Simulation summary

At the PET-OMat-S+D3(BJ) (machine-learned potential) level, Li2CdGeSe2Te2 (Fmm2) (ε_biax = -1% in the (010) plane) shows an atomic volume of 26 Å^3/atom. At the HSE06 hybrid DFT level, MnCd3Te4 (P-43m) (remark: not the ground state) shows a theoretical electronic band gap of 1.6 eV. According to DFT-LDA, SrCaZrPbO6 (R3) (under uniaxial strain of -0.8% in the [1-100] direction) has a theoretical E_g^dir of 2.573 eV. At the PET-OMat-S (machine-learned potential) level, Mg3Sc3Rh2 (P-62m) shows an E_form of -0.5 eV/atom. According to BEEF-vdW, In3GaN2SbAs (Cm) has an E_form of 0.1 eV/atom. According to PET-MAD-S 1.6 (machine-learned potential), LaPdZnGe2 (I-4m2) (ε_biax = -1% in the (110) plane) has a strain energy of 1.739 meV/atom and an average of the two in-plane principal stresses (tension taken as positive) of -1.439 GPa. In the lab, unstrained MgGeP2 (sphalerite, F-43m) shows a band gap of 2.0 eV. At the mTASK level, MgGeP2 (I-42d) (under biaxial strain of +2% in the (100) plane, other dimensions fixed) shows a theoretical electronic band gap of 2.5 eV. At the HSE06 hybrid DFT level, W3MoRu2 (P4/mmm) shows an average DOS within approximately ±0.2 eV of the Fermi level of 0.799 states/eV per atom. According to r2SCAN meta-GGA, GeSi3 (P-6m2) has a lattice constant a of 3.868 Å, a c lattice constant of 12.79 Å, a mass density of 3.144 g/cm3 and a mean nearest-neighbour (NN) spacing of 2.369 Å. At the rVV10 level, Pb2SnI6 (C2/m) (remark: without LO-TO splitting) shows a top zone-centre optical mode of 120 1/cm. At the DFT (PBEsol) level, Sc2Ni5RhB4 (Cmmm) shows a bulk modulus B of 224 GPa. At the SG4 level, TaNb2Pt3 (P4/mmm) shows an atomic volume of 16 Å^3/atom. According to r2SCAN meta-GGA, CuIn2AsS2 (I-4m2) has a min. optical phonon freq. at Γ (imag. as negative) of 48.56 1/cm and a phonon thermal conductivity perpendicular to the c-axis at 300 K of 6.727 W/(m K). According to r2SCAN meta-GGA, LiRuCl6 (R-3) (remark: not the ground state; without LO-TO splitting) has a top zone-centre optical mode of 349 1/cm. At the DD-r2SCANH level, KAlSe2O8 (C2/m) shows a theoretical electronic band gap of 8.1 eV. According to DFT (PBEsol), CsKLiBi (R3m) has a bulk modulus B of 8 GPa. At the r2SCAN meta-GGA level, GaIn3As4 (P-3m1) (applied [1-100]–[0001] shear of +3%) (remark: without LO-TO splitting) shows a top zone-centre optical mode of 154 1/cm. At the MACE-MPA-0 (machine-learned potential) level, AgCuMgSnTe4 (I-4) (under uniaxial strain of +1% in the [001] direction) (remark: without LO-TO splitting) shows a top zone-centre optical mode of 226 1/cm. According to r2SCAN meta-GGA, Ti2MoRu (Fm-3m) has an average DOS within approximately ±0.2 eV of the Fermi level of 0.937 states/eV per atom and a mean Fermi velocity ⟨v_F⟩ of 4.867 10⁵ m/s. According to DFT (PBEsol), InCu2Ga3O6 (C2/m) has an aggregate shear-wave velocity V_S of 2.973 km s⁻¹ and a θ_D^el of 437.7 K. According to PET-MAD-S 1.6 (machine-learned potential), FrLuSe2 (P63/mmc) (remark: without LO-TO splitting) has a top zone-centre optical mode of 167 1/cm. According to DFT-LDA, Cd5S2Se2Te (R3m) has an atomic volume of 27 Å^3/atom. At the HSE06 hybrid DFT level, CuPt (P4/nmm) shows an E_form of -0.1 eV/atom. At the HSE06 hybrid DFT level, Mg2ScSn (P4/mmm) (4 GPa) (remark: without LO-TO splitting) shows a top zone-centre optical mode of 298 1/cm.